{"formula": "BaI2O6", "sg": "C2/c", "case": "K atom occupying a Ba lattice site, 1 in 4", "xc": "PBEsol+D3", "remark": "doubtful: it includes the strain energy of another functional's geometry", "energy of substitution [eV]": 5.05}
{"formula": "In4P3As", "sg": "Pmm2", "case": "Se atom occupying an As lattice site, 1 in 4", "xc": "optPBE-vdW", "remark": "doubtful: it includes the strain energy of another functional's geometry", "energy of substitution [eV]": 0.03}
{"formula": "Ca3Ni7Zn2", "sg": "C2/m", "case": "Cu atom occupying a Zn lattice site, 1 in 6", "xc": "optPBE-vdW", "remark": "doubtful: it includes the strain energy of another functional's geometry", "energy of substitution [eV]": 0.37}
{"formula": "ScTlTe2", "sg": "R-3m", "case": "As atom occupying a Te lattice site, 1 in 14", "xc": "BEEF-vdW", "remark": "doubtful: it includes the strain energy of another functional's geometry", "energy of substitution [eV]": 1.04}